| formula | space group | theory | K0 [GPa] |
|---|---|---|---|
| ordered Ge0.5Si0.5O2 | C2221, No. 20 | MACE-MPA-0 (machine-learned potential) | 17 |